Calculated properties

r²SCAN+rVV10 predicts that the iridium iodide IrI4 [C2/m] has a calculated minimum vertical band gap in the presence of SOC of 1.51 eV.
r²SCAN+U predicts that MnO4S [Pnma] has a calculated minimum direct band gap of 4.81 eV.
hybrid DFT (HSE06) predicts that the mercury tin chloride HgSnCl4 [C2/c] has a calculated minimum direct band gap of 3.51 eV, a calculated band gap in the presence of spin-orbit coupling of 3.41 eV and a calculated minimum vertical band gap in the presence of SOC of 3.50 eV.
r²SCAN+U predicts that BaMoO6Sb [P312] has a shear modulus G of 36.7 GPa, a tensile modulus of 97.0 GPa, a Poisson ratio (ν) of 0.32, a ρ of 5.32 g cm⁻³, a B of 78.1 GPa and an elastic anisotropy index Aᵁ of 2.0.